crystal, case, method, remark, result
"free-standing ZrO2 slab (parent phase: tetragonal P42/nmc, orientation: (100), cation layers: 7)", "bare slab, Miller indices for a 3.6 × 3.6 × 5.2 Å cell", r2SCAN+rVV10, not checked against measurements; the k-mesh can miss a band edge, IP (average of both sides) 5.69 eV; average electron affinity (EA) of the top and bottom surfaces 1.87 eV; calculated electronic band gap (counting any surface states) 3.82 eV
pristine Cu(111), "reaction C4H10O3P* + H2O → BuPO3H2 + OH* at a full inhibitor layer of butylphosphonic acid (bound by BuPO3H2 → PC4H10O3* + ½ H2; 5.4 per nm²), A = 1.48 nm² per cell", rev-vdW-DF2//r2SCAN+rVV10, r2SCAN+rVV10 missed its lab check on layers' densities and losses; includes a rearrangement of the surface; other bonds change too, transition-state energy relative to the adsorbed state 0.67 eV
"cleavage of oxygen from surface-bound MoOCl, with MoCl and O both staying adsorbed, on Mo3Si(110) terminated by silicon", -, optB88-vdW//rev-vdW-DF2, this method puts whole depositions too far uphill, ΔE_rxn (species adsorbed separately) 0.30 eV
amorphous In-Zn oxide (In:Zn = 1:1), "O atom (bonded to 3 In and 1 Zn; 2.63 Å from the defect) at an O vacancy holding one H (charge +1; as H on metal; the missing O was bonded to 4 In; nearest metals In at 2.1 Å, In at 2.2 Å, In at 2.2 Å, In at 2.4 Å and Zn at 3.5 Å)", r²SCAN, "not checked against measurements; a learned potential made the glass; without the cell's charged background, about 0.2 eV higher per unit of positive charge; with the core hole its sign may differ", O 1s XPS binding energy shift (initial-state approximation) referenced to the mean of all O sites in the defect-free film 0.28 eV; initial-state O 1s core-level shift (CLS) from the same atom's binding energy in the pristine structure 0.04 eV
zinc-blende aluminum arsenide, "O dopant on an As site (O_{As}), defect charge -1, O in a relaxed off-site position, scattering by free carriers excluded, 1e20 defects per cm³", HSE06 (partly with r2SCAN force constants) + T-matrix and Boltzmann transport, the same calculation in r2SCAN missed its lab check on dopants that give free carriers, mode-averaged phonon scattering rate at 0.5 THz due solely to defect-induced mass disorder 0.0095 ns⁻¹; mode-averaged phonon scattering rate at 1 THz due solely to defect-induced mass disorder 0.15 ns⁻¹; mode-averaged phonon scattering rate at 1.5 THz due solely to defect-induced mass disorder 0.81 ns⁻¹; mode-averaged phonon scattering rate at 2 THz due solely to defect-induced mass disorder 2.8 ns⁻¹; mode-averaged phonon scattering rate at 3 THz due solely to defect-induced mass disorder 20 ns⁻¹; mode-averaged phonon scattering rate at 4 THz due solely to defect-induced mass disorder 59 ns⁻¹
a-In–Ga–Zn–O with cation ratio In:Ga:Zn = 1:1:4, "Zn atom (bonded to 5 O; 3.44 Å from the defect) at an O vacancy holding one H (charge -1; as H on metal; the missing O was bonded to 1 In, 1 Ga and 2 Zn; nearest metals Zn at 1.6 Å, In at 1.6 Å, Zn at 2.1 Å, Zn at 2.4 Å and Ga at 2.9 Å)", LAK on r2SCAN geometries, "such values missed their lab check; a learned potential made the glass; it may ionize in a larger cell; metals trap two of the electrons, and in HSE06 such forms are almost never as stable as charge +1; the sign means little, as η is near 1", electric quadrupole interaction constant C_Q(⁶⁷Zn) 22.9 MHz
Ru(CO)3* → Ru(CO)2* + CO* on Ru(10-11), -, rev-vdW-DF2, this method puts whole depositions too far uphill; a ligand is bound by another atom than usual, ΔE_rxn (species adsorbed separately) -0.70 eV
breakdown of Al(CH2CHCH2)(C2H5)2 already adsorbed on Al/Rh-terminated RhAl(110) into Al(CH2CHCH2)(C2H5)* and C2H5*, -, optB88-vdW//rev-vdW-DF2, this method puts whole depositions too far uphill; a bond is so stretched that an adsorbate may be little more than its pieces, ΔE_rxn (species adsorbed separately) -0.16 eV
a-In–Ga–Zn–O with cation ratio In:Ga:Zn = 2:1:1, "In atom (bonded to 6 O at 2.11 to 2.62 Å), non-defective cell, melt-quench realization 6", LAK on r2SCAN geometries, "such values missed their lab check, which had only other elements; a learned potential made the glass", ¹¹⁵In C_Q 318 MHz
gas-phase dissociative ionization e⁻ + AlCl2(NMe2) → AlCl2 + NMe2⁺ + 2 e⁻, -, r2SCAN-D4//ωB97X-D3(BJ), "not checked against measurements; a ground state's spin is unsure; the ion is taken intact, though it has a lower isomer", thermodynamic threshold energy at 0 K 12.30 eV
"Si(111) capped by a monolayer of H, one on each topmost Si", "etch step (*Si)3SiH + H2O(g) + H2O(g) → (*Si)3Si(OH) + H2(g) + H2O(g) (H2O replacing H, with a second H2O as the proton's relay), surface area of 1.15 nm² per cell", transition-state theory on ωB97M-V//r2SCAN+rVV10 with a CCSD(T) cluster correction, r2SCAN+rVV10 missed its lab check on barriers, log10 of the first-order rate constant in s⁻¹ for reaction of the adsorbed reactant at 25 °C -14.3; log10 of the first-order rate constant in s⁻¹ for reaction of the adsorbed reactant at 250 °C -4.0; log10 of the first-order rate constant in s⁻¹ for reaction of the adsorbed reactant at 600 °C 1.3
Rh(CH3)(CO)2* → Rh(CO)2* + CH3* on Rh(111), -, harmonic transition-state theory on optB88-vdW//rev-vdW-DF2, the same calculation in rev-vdW-DF2 missed its lab check on barriers, "log10 kf(200 °C) in s⁻¹ 9.6; log10 kf(300 °C) in s⁻¹ 10.1; log10 kf(400 °C) in s⁻¹ 10.5; log10 of the reverse rate coefficient in s⁻¹ per surface site at 300 °C, for unit coverages of the reacting species 10.1"
the reaction Al(CH3CH(CH2)CH3)(CH2CHCH2)* → Al(CH2CHCH2)* + CH3CH(CH2)CH3* on Al/Ni-terminated NiAl(110), -, harmonic transition-state theory on RPBE//rev-vdW-DF2, -, "log10 kf(200 °C) in s⁻¹ 4.1; log10 kf(300 °C) in s⁻¹ 5.6; log10 kf(400 °C) in s⁻¹ 6.6; log10 of the reverse rate coefficient in s⁻¹ per surface site at 300 °C, for unit coverages of the reacting species 8.9"
gas-phase protolysis Ru(C2H5)Cp(CO)2 + HI → RuCpI(CO)2 + C2H6, -, ωB97X-D3(BJ), -, ΔS of reaction at 1 bar and 298 K 5.4 J/(mol K); ΣZPE(products) − ΣZPE(reactants) 11.6 kJ mol⁻¹
"MoOCl4 on clean NiSi(010) (Pnma setting, b the shortest axis)", "coverage 0.89 per nm², reacted: split into MoOCl3 (on Ni and Si) and Cl (on Si), 1 Mo-Cl bond opened", r2SCAN+rVV10, "not checked against measurements; the thin slab distorts; the surface is metastable, as it has a lower form; other products may be lower", "reaction energy for chemisorption from the gas, with reaction at the surface (negative = exothermic) -4.64 eV"
MoO(CH3)Cl2* → MoOCl2* + CH3* on Mo(110), -, harmonic transition-state theory on optB88-vdW//rev-vdW-DF2, "the same calculation in rev-vdW-DF2 missed its lab check on barriers; the barrier may be far too high, as the path may not begin at the reactant's lowest pose; further bonds break past the saddle", "log10 of the reverse rate coefficient in s⁻¹ per surface site at 300 °C, for unit coverages of the reacting species 5.8"
2H-tungsten diselenide, Ti interstitial (Ti_{i}), DD-RSH-CAM, a lower state may be missing; a less sure level; may be too deep; less sure for a partly filled d or f shell; a charge may not be stable; this method missed its lab check, (+/0) level relative to the valence band maximum 1.36 eV; (+/0) level's depth below the conduction band minimum 0.15 eV
interstitial F in amorphous In-Ga-O with an In/Ga atomic ratio of 1/5, "site where it relaxes to a fluoride ion in the -1 charge state, F coordinated to Ga (1.99 Å) and In (2.20 Å), Fermi level at the CBM, relative to ½F2", HSE, a learned potential made the glass; not checked against measurements; one site in one model, formation energy in charge state -1 -3.63 eV
two-atom system of uncharged K and Rb in free space, in the lowest electronic state located, scalar-relativistic r2SCAN, -, energy of the highest occupied orbital at an internuclear distance of 1.2 Å -2.93 eV; energy of the highest occupied orbital at an internuclear distance of 1.3 Å -3.26 eV; energy of the highest occupied orbital at an internuclear distance of 1.4 Å -3.14 eV; energy of the highest occupied orbital at an internuclear distance of 1.5 Å -2.99 eV; energy of the highest occupied orbital at an internuclear distance of 1.6 Å -2.91 eV; energy of the highest occupied orbital at an internuclear distance of 1.8 Å -2.83 eV
F atom loss from gaseous SFCl to form SCl, -, B2GP-PLYP-D3(BJ)//ωB97X-D3(BJ), not checked against measurements, BDE(0 K) 3.41 eV
sinoite (disilicon dinitride oxide), K dopant on a Si site (K_{Si}), DD-RSH-CAM, the carriers may be the host's own; a charge may not be stable, highest stable defect charge state 3 e
M-phase (P21/c) HfO2 (011) film with 8 layers of metal ions and vacuum on both sides, 2x1 slab supercell without adsorbates, PBEsol on r2SCAN+rVV10 geometries, not checked against measurements, surface energy γ (mean of both faces) 1.63 J m⁻²; energy measured from that of the bulk P21/c monoclinic structure 475.2 meV per cation; abs. face-to-face vacuum-level offset 0.00 eV
gaseous InCl3(thf), name: trichloro(tetrahydrofuran)indium, binary-encounter-Bethe (BEB) theory on Hartree-Fock orbitals with an ωB97M-V threshold, not checked against measurements, electron-impact total ionization cross section (TICS) at 100 eV 22.8 Å²; electron-impact total ionization cross section (TICS) at 200 eV 18.4 Å²; electron-impact total ionization cross section (TICS) at 500 eV 11.0 Å²; electron-impact total ionization cross section (TICS) at 1000 eV 6.72 Å²
CH3C adlayer on the Hf/N-terminated HfN(100) surface, in-plane cell area 1.03 nm², RPBE//rev-vdW-DF2, not checked against measurements; the program warned about an electronic state, "E_form per adsorbate (mean, 6.8 nm⁻², reference states CH4(g), H2(g)) 3.68 eV; E_form per adsorbate (mean, 7.8 nm⁻², reference states CH4(g), H2(g)) 3.80 eV; E_form per adsorbate (mean, 8.8 nm⁻², reference states CH4(g), H2(g)) 3.92 eV; E_form per adsorbate (mean, 9.7 nm⁻², reference states CH4(g), H2(g)) 4.11 eV"